Ba3ZrTi2O9 (#99), (001)-plane biaxial strain: +1% by SevenNet-l3i5 (machine-learned potential) => energy relative to the unstrained cell 2.067 meV/atom, mean in-plane stress, positive in tension 2.383 GPa